{"compound": "Mn₂Ti", "space_group": "R-3m", "system": "ion: H, by: interstitial, directions: 1", "method": "a learned potential (on structures that it relaxed and DFT didn't)", "hydrogen interstitial migration energy along the most favorable pathway (machine-learning potential) [eV]": 0.17}